Simulation summary

When Cd4S2SeTe (Pm) is calculated with r²SCAN+rVV10, the crystal density is 6.416 g/cm3, the avg. NN distance rNN is 2.679 angstrom, the lattice constant a is 3.946 angstrom, the b lattice parameter is 3.945 angstrom, the cell length c is 11.98 angstrom and the conventional unit-cell parameter β is 90.00 degrees.
When Zr2WTa4C7 (Cm) is calculated with DFT (r2SCAN), the crystal density is 12.09 g/cm3, the avg. NN distance rNN is 2.215 angstrom, the lattice constant a is 13.96 angstrom, the b lattice parameter is 3.186 angstrom, the cell length c is 7.822 angstrom and the conventional unit-cell parameter β is 112.0 degrees.
When In2AsSb (P3m1) is calculated with DFT (PBE), the crystal density is 5.361 g/cm3, the avg. NN distance rNN is 2.734 angstrom, the lattice constant a is 4.525 angstrom, the cell length c is 7.448 angstrom and the As-site bond length averaged over the 4 nearest neighbours is 2.727 angstrom.
We ran DFT (PBE) on HgCdS2 (Pmn2_1) and found that its crystal density is 5.921 g/cm3, its avg. NN distance rNN is 2.573 angstrom, its lattice constant a is 4.218 angstrom, its b lattice parameter is 8.421 angstrom, its cell length c is 5.956 angstrom and its S-site bond length averaged over the 4 nearest neighbours is 2.580 angstrom.
In experiments on MgTe (wurtzite, P63mc) at ambient pressure, the density is 3.85 g/cm³. When rock-salt magnesium telluride (at p = 3 GPa) is calculated with DFT (PBE), the crystal density is 5.010 g/cm3, the avg. NN distance rNN is 2.931 angstrom and the minimum pair distance r_min around Mg sites is 2.931 angstrom.
We ran DFT (PBEsol) on ZrHfSrBaO6 (Pmmm) and found that its crystal density is 6.893 g/cm3, its avg. NN distance rNN is 2.236 angstrom, its lattice constant a is 4.142 angstrom, its b lattice parameter is 5.860 angstrom, its cell length c is 5.863 angstrom and its Sr-site bond length averaged over the 12 nearest neighbours is 2.918 angstrom.
Measurements on AgInS2 (I-42d) find a density of 5 g/cm³ (chalcopyrite, X-ray) and a = 5.82, c = 11.17 Å (chalcopyrite, 298 K). When chalcopyrite AgInS2 (I-42d) is calculated with DFT (PBE), the crystal density is 4.720 g/cm3, the avg. NN distance rNN is 2.525 angstrom, the lattice constant a is 5.926 angstrom, the cell length c is 11.49 angstrom and the S-site bond length averaged over the 4 nearest neighbours is 2.541 angstrom.
When ZrSc2SrO6 (R32) is calculated with DFT (PBEsol), the crystal density is 4.831 g/cm3, the avg. NN distance rNN is 2.043 angstrom, the lattice constant a is 5.626 angstrom, the cell length c is 13.72 angstrom and the Zr-site bond length averaged over the 3 nearest neighbours is 1.998 angstrom.